r2SCAN+D3(BJ)-ATM run on PdCsO6I (11-20) surface (P312, no. 149), 10.3 Å thin film finished: ionization potential (IP) = 6.21 eV
r2SCAN+D3(BJ) run on zirconium titanium selenide (ZrTi3Se12) (Cm, no. 8) finished: volume = 22.2 Å^3/atom
r²SCAN run on zirconium scandium silicide (Zr5Sc3Si) (Fmm2, no. 42) finished: density of states N(E) averaged over approximately E_F ± 0.4 eV = 1.178 states/eV per atom, enthalpy of mixing ΔH_mix from the I4/mmm end members Sc8Si and Zr8Si = 2.825 meV/atom
GGA-PBEsol run on Mo2GeSi3 (P4mm, no. 99) finished: density of states N(E) averaged over approximately E_F ± 0.2 eV = 0.103 states/eV per atom, G_H = 176.4 GPa, isotropic Young's modulus in the Voigt–Reuss–Hill (VRH) scheme = 412.6 GPa, c11 = 390.7 GPa, c12 = 122.2 GPa, c13 = 94.54 GPa
SevenNet-0 (machine-learned potential) run on Y4S3O4 (Amm2, no. 38), As-for-O substitution (AsO) (site 2 of 3), substituted fraction x = 1/12 finished: substitutional energy = 7.49 eV
r²SCAN run on Zr5C4N (C2/m, no. 12), O-for-C substitution (OC) (site 2 of 2), substituted fraction x = 1/12 finished: unit-cell parameter a = 5.733 Å, b-axis length = 3.309 Å, length of lattice vector c = 13.65 Å, doped-site bond distance d_avg, averaged over the 6 nearest neighbours = 2.392 Å, ΔV_atom/V_atom = -0.548 %
GGA-PBEsol run on potassium ruthenium bromide (K2RuBr6) (C2/m, no. 12), (110) facet, 11.7 Å thin film finished: calculated band gap = 0.00 eV
GGA-PBEsol run on nickel indium tin antimonide (Ni6In2SnSb) (P2, no. 3), Al-for-In substitution (AlIn) (site 2 of 2), substituted fraction x = 1/6 finished: substitutional energy = -0.40 eV